B5Nb2PtRe (No. 164)
functional: DFT-r2SCAN
calculated E_gap: 0.00 eV

AlAsBe7Te7 (No. 25)
functional: DFT-HSE06
calculated E_gap: 2.41 eV

Ba4H6Lu3NaO6 (No. 148)
functional: DD-RSH-CAM with spin-orbit coupling
calculated E_gap: 6.16 eV

ilmenite-type NaNbO3 (R-3)
functional: DFT-PBEsol
calculated E_gap: 4.12 eV
experiment: NaNbO3 (Pbcm): band gap 3.48 eV